Calculated properties

AlBiCl4S (No. 82) / r2SCAN shifted to the HSE06 gap with spin–orbit coupling / n_⊥c (λ = 589 nm) 2.18 / refractive index n_c at 589 nm 2.21
T′-CuNd2O4 (No. 139) / r2SCAN shifted to the HSE06 gap / n_⊥c (λ = 589 nm) 2.63 / refractive index n_c at 589 nm 1.99
HgNdRbTe3 (No. 63) / r2SCAN+rVV10 shifted to the HSE06 gap / a-axis refractive index at 589 nm 3.38 / n_b(589 nm) 2.99 / refractive index n_c at 589 nm 3.35
Br3CeCl (No. 74) / r2SCAN+rVV10 shifted to the HSE06 gap / a-axis refractive index at 589 nm 2.37 / n_b(589 nm) 2.64 / refractive index n_c at 589 nm 2.15
Ce2KN3 (No. 194) / r2SCAN shifted to the HSE06 gap / n_⊥c (λ = 589 nm) 3.12 / refractive index n_c at 589 nm 2.67
ScNb(PO4)2(SO4) (Cc) / r2SCAN shifted to the HSE06 gap / principal refractive index at 589 nm (axis inclined 7° to c) 1.75 / n_b(589 nm) 1.76 / n(589 nm) nearly ⊥ bc 1.78
Ba2O6PrRu (No. 12) / r2SCAN shifted to the HSE06 gap / n_b(589 nm) 2.35 / refractive index n_c at 589 nm 2.36 / index of refraction for 589 nm light polarized perpendicular to the bc-plane 2.40
Ta3NbS6 (P6322) / r2SCAN shifted to the HSE06 gap / n_⊥c (λ = 589 nm) 3.88 / refractive index n_c at 589 nm 3.81
SrCaB2O5 (Pbca) / r2SCAN shifted to the HSE06 gap / a-axis refractive index at 589 nm 1.67 / n_b(589 nm) 1.68 / refractive index n_c at 589 nm 1.64
K2NaSe4U (No. 10) / r2SCAN+rVV10 shifted to the HSE06 gap / n(589 nm) at 50° from the a axis 2.27 / principal refractive index at 589 nm (axis inclined 32° to c) 2.61 / n_b(589 nm) 2.71
N5NpTh2 (No. 15) / r2SCAN shifted to the HSE06 gap with spin–orbit coupling / n(589 nm) at 37° from the a axis 3.26 / n_b(589 nm) 3.36 / principal refractive index at 589 nm (axis inclined 17° to c) 3.47
CLiMnO7S (No. 4) / r2SCAN+U shifted to the HSE06 gap / n_b(589 nm) 1.53 / n(589 nm) nearly ⊥ bc 1.67 / principal refractive index at 589 nm (axis inclined 5° to c) 1.88
Y2GeO5 (P21/c) / r2SCAN shifted to the HSE06 gap / principal refractive index at 589 nm (axis inclined 30° to c) 1.84 / n(589 nm) at 40° from the a axis 1.88 / n_b(589 nm) 1.89 [measured: Y2GeO5 (phase not stated): refractive index = 1.848]
CoCsNpSe3 (No. 63) / r2SCAN+rVV10 shifted to the HSE06 gap / a-axis refractive index at 589 nm 2.86 / n_b(589 nm) 2.50 / refractive index n_c at 589 nm 2.35
C15H19BBr2Fe (No. 2) / r2SCAN+rVV10 shifted to the HSE06 gap / principal refractive index at 589 nm (axis inclined 33° to c) 1.78 / real part of the refractive index at 589 nm with the electric field 39° off the b axis 1.80 / n(589 nm) at 16° from the a axis 1.90
Br7Cd3Rb (No. 12) / r2SCAN+rVV10 shifted to the HSE06 gap / n(589 nm) at 43° from the a axis 1.96 / principal refractive index at 589 nm (axis inclined 33° to c) 2.06 / n_b(589 nm) 2.09
Br8Ge2KSc (No. 2) / r2SCAN+rVV10 shifted to the HSE06 gap / principal refractive index at 589 nm (axis inclined 51° to c) 2.05 / real part of the refractive index at 589 nm with the electric field 29° off the b axis 2.17 / n(589 nm) at 38° from the a axis 2.24
Cs2Cu2SeS (Amm2) / r2SCAN+rVV10 shifted to the HSE06 gap / a-axis refractive index at 589 nm 2.49 / n_b(589 nm) 1.90 / refractive index n_c at 589 nm 2.13
CuLi3Np2Se6 (No. 12) / r2SCAN shifted to the HSE06 gap / n_b(589 nm) 1.56 / n(589 nm) at 6° from the a axis 1.66 / refractive index at 589 nm approximately along c* 2.47
CdLi4O3 (No. 166) / r2SCAN shifted to the HSE06 gap / n_⊥c (λ = 589 nm) 1.83 / refractive index n_c at 589 nm 1.86
K6O5Pb (No. 107) / r2SCAN shifted to the HSE06 gap / n_⊥c (λ = 589 nm) 1.92 / refractive index n_c at 589 nm 1.85
Bi2O6W (No. 41) / r2SCAN shifted to the HSE06 gap / a-axis refractive index at 589 nm 2.43 / n_b(589 nm) 2.45 / refractive index n_c at 589 nm 2.38
BiCl6RbSr (No. 163) / r2SCAN shifted to the HSE06 gap with spin–orbit coupling / n_⊥c (λ = 589 nm) 1.84 / refractive index n_c at 589 nm 1.81
CrLi3O4 (No. 19) / r2SCAN+U shifted to the HSE06 gap / a-axis refractive index at 589 nm 2.07 / n_b(589 nm) 2.14 / refractive index n_c at 589 nm 2.05
Co2Mg3O7 (No. 36) / r2SCAN+U shifted to the HSE06 gap / a-axis refractive index at 589 nm 3.37 / n_b(589 nm) 3.71 / refractive index n_c at 589 nm 3.74
K2S6SnY2 (No. 12) / r2SCAN+rVV10 shifted to the HSE06 gap / refractive index along c* at a wavelength of 589 nm 2.19 / n_b(589 nm) 2.46 / a-axis refractive index at 589 nm 2.46
WO3 (P63cm) / r2SCAN shifted to the HSE06 gap / n_⊥c (λ = 589 nm) 2.26 / refractive index n_c at 589 nm 2.22 [measured: WO3 (P21/c): refractive index = 2.5 (single crystal, 298 K, mean of principal indices, modified Chaulnes method)]
KZrVF7 (Pnna) / r2SCAN+U shifted to the HSE06 gap / a-axis refractive index at 589 nm 1.56 / n_b(589 nm) 1.56 / refractive index n_c at 589 nm 1.55
CoO24P6Sn2Ti3 (No. 1) / r2SCAN+U shifted to the HSE06 gap / real part of the refractive index at 589 nm with the electric field 17° off the b axis 1.93 / n(589 nm) at 47° from the a axis 1.94 / refractive index along c* at a wavelength of 589 nm 1.97
LaZrSbO6 (P-31c) / r2SCAN shifted to the HSE06 gap / n_⊥c (λ = 589 nm) 1.97 / refractive index n_c at 589 nm 1.90
La5NO2S4 (No. 12) / r2SCAN shifted to the HSE06 gap / principal refractive index at 589 nm (axis inclined 31° to c) 2.48 / n_b(589 nm) 2.51 / n(589 nm) at 20° from the a axis 2.57
Cs4S11Ta2 (No. 29) / r2SCAN+rVV10 shifted to the HSE06 gap / a-axis refractive index at 589 nm 2.28 / n_b(589 nm) 2.31 / refractive index n_c at 589 nm 2.36